| formula | system | functional | remark | result |
|---|---|---|---|---|
| amorphous InGaO_x (In/Ga = 1/5) | O atom (bonded to 1 In and 2 Ga; 3.13 Å from the defect) at interstitial H (charge +1; as a hydroxyl; nearest metals Ga at 2.3 Å, Ga at 2.4 Å, Ga at 2.5 Å, In at 3.1 Å and In at 3.2 Å) | DFT (r2SCAN) | such values missed their lab check; a learned potential made the glass | ¹⁷O NMR quadrupolar coupling parameter C_Q 5.79 MHz; asymmetry parameter of the nuclear quadrupole interaction 0.50 |
| dried a-SiO$_2$ with strained, exposed Si sites and 1.4 free OH/nm² | reaction O-H* + B2H6 → O-B2H5* + H2, lateral cell area: 1.45 nm² | rev-vdW-DF2//r2SCAN+rVV10 | not checked against measurements; one patch of a glass that a learned potential made; other bonds change too; the slab has a lower form | ΔE$_{rxn}$ (separated reactants → separated products) -0.56 eV |